Simulation summary

According to vdW-DF2, Ag3Cl5 (C2/m) has a formation enthalpy of -0.63 eV atom⁻¹.